DFT results

We ran HSE on InMoHf₂ in P4/mmm (at 4 GPa) and found that its calculated band gap Eg is 0.0 eV.

When NiCr₄ in Fmmm is calculated with HSEsol, the calculated band gap Eg is 0.0 eV.

We ran r2SCAN0 on KMg2Cd2As3 in R-3m and found that its calculated band gap Eg is 1.7 eV.

When CdSe in P3₂21 is calculated with r2SCAN+D3(BJ), the calculated band gap Eg is 0.9 eV. In experiments on CdSe (phase not stated), the band gap is 1.74 eV (direct, approximate).

When CsLaO2 in R-3m is calculated with TPSSh, the calculated band gap Eg is 3.6 eV.

We ran MS0 on Ru7Rh2 in P-31m and found that its calculated band gap Eg is 0.0 eV.

When InNaGeO₄ in I4̄ is calculated with GW (G0W0@r2SCAN), the calculated band gap Eg is 5.0 eV.

When BaSi₂ in P6/mmm (-1% biaxial strain in the (11-20) plane) is calculated with M06-SX, the calculated band gap Eg is 0.0 eV. Experimentally, unstrained BaSi2 (phase not stated) has a band gap of 1.3 eV (indirect, approximate).

When Pb₅Si₃ in P4̄3m is calculated with GGA-PBEsol, the calculated band gap Eg is 0.0 eV.

We ran HSE on TiSiC₂ in P6₃mc (-4.5% biaxial strain in the (10-10) plane) and found that its calculated band gap Eg is 1.7 eV.

We ran HISS on In₂MgSiN₄ in I4̄2m and found that its calculated band gap Eg is 3.2 eV.

We ran HSE on Zn₃SeTe₂ in P4̄m2 and found that its calculated band gap Eg is 2.0 eV.